- USbS (space group P4/nmm): GGA-PBEsol cell volume per atom 22 A^3/atom
- SrIn2As2 (space group P63/mmc): r²SCAN+rVV10 cell volume per atom 28 A^3/atom